| Formula | Case | Functional | Remark | Result |
|---|---|---|---|---|
| free-standing (101) slab of tetragonal (P42/nmc) HfO2 with 5 cation layers | H2O adsorbed on both surfaces at 4 per 45 Å² each, indexed to lattice parameters 3.6, 3.6 and 5.2 Å | LDA on r²SCAN+rVV10 geometries | the same calculation in r2SCAN+rVV10 missed its lab check; it may have no barrier to the lower form; only metastable | surface energy σ (mean of both faces, relative to the crystal and free H2O at 0 K) -0.78 J/m^2; energy of adsorption on the initially bare film, per H2O (negative when energetically favoured) -1.571 eV |
| free-standing (110) slab of polar orthorhombic (Pca21) Hf0.5Zr0.5O2 with 8 cation layers | polarization along c, alternating Hf and Zr planes, 3 O replaced by NH per 37 Å² cell on each surface | r²SCAN on r²SCAN+rVV10 geometries | not checked against measurements | surface energy σ (mean of both faces, relative to the crystal and free NH3 and H2O at 0 K) 3.14 J/m^2; E − E_ref (ref.: bulk monoclinic P21/c with isolated NH3 and H2O at 0 K) 957.0 meV per cation; relative energy of the parent bulk polymorph, referenced to bulk monoclinic P21/c 55.3 meV per cation; ΔE per O → NH substitution vs. the bare slab (NH3 in, H2O out, negative if favorable) 1.085 eV |
| unsupported 8-cation-layer ZrO2 (011) slab cleaved from the monoclinic P21/c phase | 38 Å² surface cell, 1 H2O added to each of the top and bottom faces | one-shot HSE06 on r²SCAN+rVV10 orbitals and geometries | the same calculation in r2SCAN+rVV10 missed its lab check | surface energy σ (mean of both faces, relative to the crystal and free H2O at 0 K) 0.61 J/m^2; energy of adsorption on the initially bare film, per H2O (negative when energetically favoured) -2.066 eV |